Within r2SCAN, the (V_Si + Hᵢ) complex in beta-silicon nitride in P6₃/m, No. 176 (charge -3, atom: N with 2 Si at 1.62 Å, 1.9 Å from the defect) is found to have a Bader charge of N (ground state) of -2.21 e and a change in the Bader charge of N (from the perfect crystal) of 0.10 e.